{"compound": "AgZnGaS3", "space_group": "Cm", "method": "PBE0", "theoretical maximum bandgap in the neighbourhood of the Fermi energy [eV]": 2.586, "theoretical gap between the highest occupied and lowest unoccupied levels [eV]": 2.586}
{"compound": "Sb3AsSe6", "space_group": "No. 11", "system": "two-dimensional crystal, 1L", "method": "PET-OMat-S+D3(BJ) (machine-learned potential)", "energy of cleavage [J/m²]": 0.66}
{"compound": "Ga2AlNP2", "space_group": "I-4m2", "system": "(100) surface, 5.5 Å film", "method": "HSE06 hybrid DFT", "theoretical energy gap [eV]": 1.04}
{"compound": "BaNi2Si", "system": "slab model of the (100) surface, thickness t ≈ 10 Å", "method": "HISS+SOC", "theoretical energy gap [eV]": 0.00}
{"compound": "Sc2In3AlN6", "space_group": "No. 157", "method": "DFT (PBEsol)", "incompressibility [GPa]": 149}
{"compound": "LaPt2Zn4", "space_group": "No. 136", "system": "neutral platinum on the zinc site, 28-atom supercell", "method": "r2SCAN meta-GGA", "mean outward NN displacement Δr around the defect [Å]": 0.009, "greatest distance moved by any host atom [Å]": 0.282}
{"compound": "TaMo2CN2", "space_group": "No. 187", "system": "neutral vacancy on the nitrogen sublattice, pure-element reservoirs, 24-atom supercell", "method": "HSE06 hybrid DFT", "remark": "doubtful: it includes the strain energy of another functional's geometry", "E_form [eV]": 3.54}
{"compound": "VRuCoGa", "space_group": "No. 99", "method": "DFT (PBEsol)", "cell parameter a [Å]": 2.958, "c-axis lattice parameter [Å]": 5.676, "density ρ [g/cm^3]": 9.382, "average nearest-neighbor distance [Å]": 2.497, "minimum interatomic distance [Å]": 2.484}
{"compound": "TaNb2O6", "space_group": "No. 136", "method": "HSE06 hybrid DFT", "theoretical energy gap [eV]": 0.00}
{"compound": "(100)-oriented BaAl2S4 surface", "space_group": "No. 125", "system": "15.3 Å thick film", "method": "DFT (PBEsol)", "EA [eV]": 2.71}
{"compound": "Sc2Zn2Sn", "space_group": "P4/mbm", "system": "(100) surface, 6.8 Å film", "method": "DFT-LDA", "remark": "doubtful: it includes the strain energy of another functional's geometry", "γ_surf [J/m²]": 1.42}
{"compound": "(001)-oriented Gd2SCl4 surface", "space_group": "No. 15", "system": "3.4 Å thick film", "method": "DFT (PBEsol)", "magnetization M [μ_B/atom]": 2.00}